Simulation summary

- TiMnTe4 in C2/m, (100) biaxial strain, ε = -1.6%: r²SCAN+rVV10 cell volume per atom 27.0 Å^3/atom
- CsSn4Bi3 in P4/mmm: PET-OMat-S (machine-learned potential) cell volume per atom 38.3 Å^3/atom